Relaxed structures from a DFT study of the aqueous equilibrium [WO4]²⁻ + C9H7NO ⇌ [WO3(C9H6NO)(OH)]²⁻; ligand, in any protonation state: 8-hydroxyquinolinate

They can include metastable forms and fragments. Learned potentials proposed many of the starting structures.

A dissolved species (9 C, 7 H, 1 N, 5 O and 1 W atoms, charge -2, singlet), relaxed in B3LYP-D4 in a continuum of water:
23
pbc="F F F"
W -2.781 0.742 0.512
O -1.897 -1.171 -0.052
C -0.591 -1.314 -0.145
C 0.043 -2.522 -0.443
C 1.451 -2.597 -0.532
C 2.259 -1.49 -0.335
C 1.659 -0.24 -0.032
C 2.383 0.963 0.186
C 1.704 2.13 0.472
C 0.292 2.109 0.545
N -0.406 1.004 0.348
C 0.239 -0.159 0.063
H -0.568 -3.413 -0.608
H 1.909 -3.562 -0.766
H 3.347 -1.559 -0.408
H 3.474 0.95 0.124
H 2.234 3.068 0.643
H -0.272 3.017 0.77
O -2.497 0.966 -1.549
O -2.934 2.514 0.619
O -2.372 0.304 2.209
O -4.446 0.121 0.355
H -2.231 0.141 -1.976

A dissolved species (9 C, 7 H, 1 N, 5 O and 1 W atoms, charge -2, singlet), relaxed in B3LYP-D4 in a continuum of water:
23
pbc="F F F"
W 2.879 -1.596 1.392
O 1.583 -0.389 0.269
C 0.266 -0.302 0.205
C -0.604 -1.141 0.906
C -2.007 -1.012 0.798
C -2.581 -0.048 -0.005
C -1.742 0.835 -0.737
C -2.262 1.854 -1.58
C -1.401 2.683 -2.263
C -0.007 2.49 -2.1
N 0.515 1.555 -1.328
C -0.316 0.723 -0.643
H -0.187 -1.916 1.549
H -2.642 -1.698 1.366
H -3.665 0.053 -0.091
H -3.346 1.964 -1.672
H -1.768 3.476 -2.917
H 0.696 3.14 -2.634
O 2.112 -0.966 2.882
O 4.261 -2.652 2.393
O 2.142 -3.044 0.643
O 4.188 -0.7 0.568
H 3.886 -3.309 2.998

A dissolved species with 12 outer waters (9 C, 31 H, 1 N, 17 O and 1 W atoms, charge -2, singlet), relaxed in B3LYP-D4 in a continuum of water:
59
pbc="F F F"
W -0.809 0.883 0.217
O -0.128 -1.059 -0.451
C 1.161 -1.352 -0.482
C 1.673 -2.599 -0.834
C 3.07 -2.823 -0.845
C 3.974 -1.83 -0.514
C 3.493 -0.545 -0.149
C 4.321 0.552 0.207
C 3.749 1.762 0.544
C 2.342 1.89 0.533
N 1.548 0.884 0.21
C 2.088 -0.317 -0.131
H 0.984 -3.402 -1.103
H 3.437 -3.814 -1.127
H 5.051 -2.014 -0.529
H 5.406 0.424 0.208
H 4.36 2.623 0.818
H 1.861 2.833 0.795
O -0.383 1.238 -1.785
O -0.751 2.635 0.496
O -0.567 0.25 1.897
O -2.53 0.495 -0.076
H -0.228 0.439 -2.329
O -2.348 2.309 -3.231
H -1.598 1.976 -2.659
H -1.934 2.92 -3.858
O 0.163 3.608 2.881
H 0.638 2.817 3.222
H -0.163 3.314 1.995
O -2.281 -3.385 1.856
H -1.399 -3.05 2.17
H -2.485 -4.158 2.403
O -1.876 -3.103 -0.897
H -2.099 -3.348 0.027
H -1.215 -2.375 -0.781
O 1.251 1.137 3.65
H 2.126 1.009 3.255
H 0.613 0.756 2.985
O 0.075 -2.254 2.574
H 0.763 -2.537 1.953
H -0.138 -1.315 2.306
O -3.879 -1.052 1.811
H -3.401 -0.496 1.155
H -3.356 -1.88 1.857
O 1.612 2.828 -2.625
H 2.428 2.482 -2.235
H 0.893 2.235 -2.271
O -0.127 -0.931 -3.649
H -0.12 -1.72 -3.087
H -1.081 -0.787 -3.875
O -2.759 -0.307 -4.145
H -3.164 -0.694 -3.327
H -2.671 0.65 -3.929
O -3.747 -1.275 -1.772
H -3.17 -2.037 -1.521
H -3.401 -0.561 -1.185
O -2.086 3.798 4.439
H -1.918 4.528 5.053
H -1.267 3.745 3.885

A dissolved species with 12 outer waters (9 C, 31 H, 1 N, 17 O and 1 W atoms, charge -2, singlet), relaxed in B3LYP-D4 in a continuum of water:
59
pbc="F F F"
W -0.479 0.205 -0.016
O 0.378 -1.761 -0.186
C 1.689 -1.93 -0.255
C 2.308 -3.152 -0.501
C 3.72 -3.241 -0.546
C 4.53 -2.136 -0.355
C 3.935 -0.87 -0.11
C 4.658 0.336 0.089
C 3.977 1.516 0.309
C 2.564 1.509 0.326
N 1.867 0.4 0.146
C 2.516 -0.777 -0.063
H 1.692 -4.04 -0.655
H 4.175 -4.216 -0.738
H 5.618 -2.217 -0.392
H 5.751 0.316 0.062
H 4.507 2.457 0.464
H 1.998 2.428 0.482
O 0.09 0.176 -1.986
O -0.515 1.987 -0.055
O -0.406 -0.081 1.788
O -2.147 -0.319 -0.37
H -0.024 -0.698 -2.41
O -4.023 1.034 1.148
H -3.418 0.516 0.566
H -3.437 1.307 1.893
O -2.257 3.144 -1.83
H -3.083 3.235 -1.298
H -1.604 2.75 -1.203
O 1.331 1.212 3.387
H 1.018 1.057 4.29
H 0.727 0.668 2.813
O -1.956 -2.082 2.742
H -1.601 -2.323 3.611
H -1.364 -1.35 2.42
O -0.381 -2.408 -3.203
H 0.33 -2.915 -2.783
H -1.176 -2.588 -2.642
O -2.817 1.145 -3.64
H -3.562 1.481 -4.16
H -2.62 1.868 -2.993
O -4.581 3.247 -0.316
H -4.592 4.003 0.29
H -4.401 2.456 0.261
O -2.147 1.595 3.127
H -1.658 2.424 2.95
H -1.553 0.923 2.711
O -1.223 -3.792 0.644
H -0.562 -3.138 0.308
H -1.58 -3.329 1.435
O -0.068 3.426 2.246
H -0.218 2.985 1.375
H 0.504 2.785 2.72
O 2.352 1.068 -3.107
H 1.533 0.738 -2.639
H 3.088 0.795 -2.541
O -2.606 -2.733 -1.574
H -2.543 -1.821 -1.2
H -2.251 -3.278 -0.836
